Calculated properties

PBEsol run on Ga4N (Pm-3m) finished: mass density = 6.176 g/cm³, nearest-neighbor distance averaged over all atoms = 2.321 Å, cell parameter a = 4.286 Å, mean distance between the Ga site and its first-shell neighbors = 2.735 Å
PBEsol run on In2NaLiSe4 (I-4) finished: mass density = 4.240 g/cm³, nearest-neighbor distance averaged over all atoms = 2.615 Å, cell parameter a = 6.302 Å, c-axis lattice parameter = 11.35 Å, ⟨d⟩ from the Na site to its 4 NNs = 2.808 Å